DFT (r2SCAN) run on an O vacancy with added 2 H near the interface of amorphous Al2O3 on amorphous In3GaZn2O8, 0.4 Å into the amorphous Al2O3 from interface 1 (remark: one site in one model; a lower structure may be missing; the passivant doesn't stay bonded at the defect; not checked against measurements) finished: passivation reaction energy referenced to H2 molecules, with the Fermi level at mid-gap of amorphous In3GaZn2O8 (negative = exothermic) = -1.99 eV
HISS run on •Si≡C3 center with H added close to the interface of SiO2 with (11-20)-oriented 4H-SiC, 0.8 Å into the 4H-SiC from interface 2 (remark: one site in one model; a lower structure may be missing; the same calculation in HSE06 missed its lab check) finished: ΔE_rxn of passivation by atom exchange with molecular H2 (< 0 if exothermic, mid-gap Fermi level in 4H-SiC) = -1.35 eV
HISS run on O vacancy with 2 added H atoms near the amorphous Al2O3/bixbyite In2O3(001) interface, 0.1 Å into the amorphous Al2O3 from interface 1 (remark: one site in one model; a nearby site is lower; a lower state of another sort isn't counted; a lower structure may be missing; the passivant doesn't stay bonded at the defect; the defect moves or rebonds away from this site; includes a wider rearrangement of the stack; an unsure charge correction; not checked against measurements) finished: defect passivation energy for atom exchange with H2 molecules at a mid-gap Fermi level in bixbyite-type In2O3 (negative when exothermic) = -4.51 eV
hybrid DFT (HSE06) run on an O vacancy with added H near the interface of amorphous Al2O3 on amorphous InGaZnO4, 5.1 Å into the amorphous Al2O3 from interface 1 (remark: one site in one model; a nearby site is lower; a lower state of another sort isn't counted; a lower structure may be missing; the passivant doesn't stay bonded at the defect; not checked against measurements) finished: passivation reaction energy referenced to H2 molecules, with the Fermi level at mid-gap of amorphous InGaZnO4 (negative = exothermic) = -2.18 eV
DFT (r2SCAN) run on V_O with added H near the a-HfO2/a-InGaZn4O7 interface, 5.4 Å into the amorphous HfO2 from interface 1 (remark: one site in one model; the defect moves or rebonds away from this site; a lower structure may be missing; the passivant doesn't stay bonded at the defect; not checked against measurements) finished: passivation reaction energy referenced to H2 molecules, with the Fermi level at mid-gap of amorphous InGaZn4O7 (negative = exothermic) = -1.81 eV
hybrid DFT (HSE06) run on C_O with an additional H near the a-SiO2/a-InGaZnO4 interface, model 2, 1.7 Å into the amorphous SiO2 from interface 1 (remark: one site in one model; not checked against measurements) finished: passivation reaction energy referenced to H2 molecules, with the Fermi level at mid-gap of amorphous InGaZnO4 (negative = exothermic) = -1.28 eV
DFT (r2SCAN) run on H-decorated P_Si near the (001) Si–SiO2 interface, 3.7 Å into the Si from interface 1 (remark: one site in one model; not checked against measurements) finished: passivation energy relative to H2 molecules (negative if exothermic) with the Fermi level at Si midgap = 0.79 eV
hybrid DFT (HSE06) run on defect complex V_O + 2 H near the heterointerface of an amorphous HfO2 film on amorphous InGaZnO4, 2.4 Å into the amorphous InGaZnO4 from interface 1 (remark: one site in one model; includes a wider rearrangement of the stack; a lower structure may be missing; the passivant doesn't stay bonded at the defect; not checked against measurements) finished: passivation reaction energy referenced to H2 molecules, with the Fermi level at mid-gap of amorphous InGaZnO4 (negative = exothermic) = -3.88 eV
HISS run on V_O with added H near the a-Al2O3/a-InGa3Zn2O8 interface, 0.7 Å into the amorphous Al2O3 from interface 1 (remark: one site in one model; a lower structure may be missing; the passivant doesn't stay bonded at the defect; includes a wider rearrangement of the stack; not checked against measurements) finished: passivation reaction energy referenced to H2 molecules, with the Fermi level at mid-gap of amorphous InGa3Zn2O8 (negative = exothermic) = -2.67 eV
DFT (r2SCAN) run on V_O with added H near the a-HfO2/a-In3GaZn2O8 interface, 0.5 Å into the amorphous In3GaZn2O8 from interface 2 (remark: one site in one model; the defect moves or rebonds away from this site; a lower structure may be missing; the passivant doesn't stay bonded at the defect; includes a wider rearrangement of the stack; not checked against measurements) finished: passivation reaction energy referenced to H2 molecules, with the Fermi level at mid-gap of amorphous In3GaZn2O8 (negative = exothermic) = -1.05 eV
HISS run on an O vacancy with added H near the interface of amorphous HfO2 on amorphous In2O3, 6.5 Å into the amorphous In2O3 from interface 1 (remark: one site in one model; a lower structure may be missing; the passivant doesn't stay bonded at the defect; a nearby site is lower; a lower state of another sort isn't counted; its depth differs with its charge; not checked against measurements) finished: passivation reaction energy referenced to H2 molecules, with the Fermi level at mid-gap of amorphous In2O3 (negative = exothermic) = -2.71 eV
hybrid DFT (HSE06) run on substitutional Mg on an Zn site with added H near the amorphous Al2O3/amorphous InGaZn4O7 interface, 2.4 Å into the amorphous InGaZn4O7 from interface 1 (remark: one site in one model; not checked against measurements) finished: passivation reaction energy referenced to H2 molecules, with the Fermi level at mid-gap of amorphous InGaZn4O7 (negative = exothermic) = -1.67 eV
HISS run on substitutional Hf on an Ga site with added H near the amorphous HfO2/amorphous InGa3Zn2O8 interface, 2.8 Å into the amorphous InGa3Zn2O8 from interface 1 (remark: one site in one model; includes a wider rearrangement of the stack; not checked against measurements) finished: passivation reaction energy referenced to H2 molecules, with the Fermi level at mid-gap of amorphous InGa3Zn2O8 (negative = exothermic) = -2.15 eV
DFT (r2SCAN) run on a Ge dangling bond (backed by three O) with added H near the interface of nitrided GeO2 on Ge(001), 5.1 Å into the amorphous GeO2 from interface 1 (remark: one site in one model; the defect moves or rebonds away from this site; a lower structure may be missing; not checked against measurements) finished: passivation energy relative to H2 molecules (negative if exothermic) with the Fermi level at Ge midgap = -1.24 eV
r²SCAN+rVV10 run on an O dangling bond (backed by two Al) with added H near the interface of amorphous Al2O3 on monolayer MoS2, 1.8 Å into the amorphous Al2O3 from interface 1 (remark: one site in one model; a lower structure may be missing; not checked against measurements) finished: passivation reaction energy (negative if exothermic) exchanging atoms with H2 molecules (Fermi level at mid-gap of monolayer MoS2) = -1.83 eV
HISS run on O vacancy with added 2 H near the interface of HfO2/SiO2 on Si0.75Ge0.25(001) strained to Si, 0.1 Å into the amorphous SiO2 from interface 1, the upper (001) face of Si0.75Ge0.25 against SiO2 (remark: one site in one model; not checked against measurements) finished: passivation energy ΔE_pass w.r.t. molecular H2 at EF − E_VBM = Eg/2 in Si0.75Ge0.25 (< 0 if exothermic) = -0.28 eV
DFT (r2SCAN) run on N dangling bond (backed by two Si) with added H near the interface of SiO2 on Si3N4 (model 2), 1.2 Å into the amorphous Si3N4 from interface 2 (remark: one site in one model; a lower structure may be missing; not checked against measurements) finished: passivation reaction energy referenced to H2 molecules, with the Fermi level at mid-gap of amorphous Si3N4 (negative = exothermic) = -1.85 eV